DFT results

formula  space group  theory  shear modulus [GPa]  modulus of elasticity [GPa]
titanium molybdenum carbide (Ti3MoC4)  No. 166  r²SCAN  210  508
lanthanum hafnium tantalum oxide (LaHfTaO6)  No. 33  r²SCAN  85  218